## SrBe3O4 (P-62c)
DFT-PBE results
net magnetic moment μ: 0.00 μ_B/atom

## In5SbAs4 (Imm2)
DFT (r2SCAN) results
net magnetic moment μ: 0.00 μ_B/atom

## Li$_{8}$Cu$_{3}$Sb$_{4}$ (P$\bar{4}$3m)
DFT-PBE results
net magnetic moment μ: 0.00 μ_B/atom

## Fe$_{6}$BC (P2$_{1}$/m)
DFT (r2SCAN) results
net magnetic moment μ: 1.76 μ_B/atom

## NaFe(AsO$_{4}$)(OH) (Cc)
r2SCAN+U results
net magnetic moment μ: 0.00 μ_B/atom

## PdSe$_{2}$ (Pa$\bar{3}$)
DFT (r2SCAN) results
net magnetic moment μ: 0.00 μ_B/atom

## SrMgSi$_{2}$O$_{6}$ (C2/c)
DFT-PBE results
net magnetic moment μ: 0.00 μ_B/atom

## LaScAs (I4/mmm)
DFT-PBE results
net magnetic moment μ: 0.14 μ_B/atom

## GeS$_{2}$ (P4$_{2}$/nmc)
r2SCAN+D4 results
net magnetic moment μ: 0.00 μ_B/atom

## BeAl2C2 (R-3m)
DFT-PBE results
net magnetic moment μ: 0.00 μ_B/atom

## YHfB$_{8}$ (Cmmm)
DFT (r2SCAN) results
net magnetic moment μ: 0.00 μ_B/atom

## Li$_{2}$NiTiO$_{4}$ (Imma)
DFT (r2SCAN) results
net magnetic moment μ: 0.00 μ_B/atom

## Cu$_{3}$SCl (Pm$\bar{3}$m)
DFT (r2SCAN) results
net magnetic moment μ: 0.00 μ_B/atom

## CsSnSbSe$_{3}$ (Cm)
r2SCAN+rVV10 results
net magnetic moment μ: 0.00 μ_B/atom

## H7Mg2Mn (P-42_1m, no. 113)
DFT (r2SCAN) results
net magnetic moment μ: 0.00 μ_B/atom

## NaLuW$_{2}$O$_{8}$ (I$\bar{4}$)
DFT (r2SCAN) results
net magnetic moment μ: 0.00 μ_B/atom

## Co$_{2}$VGe (Fm$\bar{3}$m)
DFT (r2SCAN) results
net magnetic moment μ: 0.75 μ_B/atom

## Mg(OH)Cl (P6$_{3}$mc)
rev-vdW-DF2 results
net magnetic moment μ: 0.00 μ_B/atom

## K$_{2}$WTcO$_{6}$ (P$\bar{6}$m2)
DFT (r2SCAN) results
net magnetic moment μ: 0.00 μ_B/atom

## KFe$_{3}$SiO$_{7}$ (Cm)
DFT (r2SCAN) results
net magnetic moment μ: 0.00 μ_B/atom

## CsCdBr$_{3}$ (I4/mcm)
DFT (r2SCAN) results
net magnetic moment μ: 0.00 μ_B/atom

## Li$_{4}$Mn$_{2}$AgSb$_{3}$ (Imm2)
DFT (r2SCAN) results
net magnetic moment μ: 0.00 μ_B/atom

## spinel CdFe2O4 (Fd-3m)
DFT (r2SCAN) results
net magnetic moment μ: 0.00 μ_B/atom

## GdMgCu2 (Fm-3m)
DFT (r2SCAN) results
remark: the magnetic order is undecided
net magnetic moment μ: 1.93 μ_B/atom